Calculated properties

Formula; Space group; Functional; Result
Ba3Ir2Ga3; No. 63; DFT-r2SCAN; ΔEf -0.51 eV/atom
ordered Ba0.75Sr0.25Pt2; No. 160; DFT-r2SCAN; EFG tensor eigenvalue Vzz for Sr 0.01 ×10²¹ V/m²